[r²SCAN+rVV10] bare Si(100), with buckled dimers (p(2×2)), reaction N2H4 → NHNH2* + H* (dissociative adsorption), simulation box cross-sectional area: 1.18 nm2: zero-point correction to the activation barrier (from the adsorbed state) = -0.20 eV, zero-point correction to the transition-state energy (relative to the separated reactants) = -0.10 eV, zero-point correction to the adsorption energy before reaction = 0.10 eV, zero-point correction to the reaction energy (from the separated reactants to the product) = -0.05 eV
[r²SCAN+rVV10] H-terminated Ge(100)-(2×1) (one H per dimer atom), etch step (*Ge)2(*GeH)GeH + HF(g) → (*Ge)2GeHF + *GeH2 (HF breaking the Ge-Ge dimer bond), simulation box with 1.28 nm² in-plane area: zero-point correction to the activation barrier (from the adsorbed state) = -0.04 eV, zero-point correction to the transition-state energy (relative to the separated reactants) = -0.01 eV, zero-point correction to the adsorption energy before reaction = 0.04 eV, zero-point correction to the reaction energy (from the separated reactants to the product) = 0.01 eV